Computed values

1. rhombohedral H4 I4 Se1 Te3 Zr4 (R3m): SCAN+rVV10 (remark: doubtful: it includes the strain energy of another functional's geometry) formation energy per atom -1.06 eV atom⁻¹